Q: What does r2SCAN+rVV10 with HSE06 band edges give for the Se self-interstitial in Ge3TeSe2 in P3m1, No. 156 (in the growth that favours it most) (remark: further charges may be stable)?
A: The formation energy with Fermi level at valence band top (charge 0) is 2.15 eV, the formation energy with Fermi level at valence band top (charge -1) is 3.16 eV and the formation energy with Fermi level at valence band top (charge -2) is 3.24 eV.

Q: What does r2SCAN with HSE06 band edges give for Sr incorporated on the Ag sublattice in AgZn3InS5 in P1, No. 1 (site 1a at 0.5 0.52 0.6, in the growth that favours it most) (remark: further charges may be stable)?
A: The formation energy with Fermi level at valence band top (charge +1) is -0.12 eV and the formation energy with Fermi level at valence band top (charge -1) is 4.87 eV.